Computed values

- KNaCo2O4 (space group I-4): r2SCAN+U formation energy per atom -1.39 eV atom⁻¹
- Sc2OsZn (space group Fm-3m): r2SCAN+rVV10 formation energy per atom -0.46 eV atom⁻¹